At the r²SCAN level, ottemannite (Sn₂S₃) shows a magnetic moment of 0.0 μB/atom.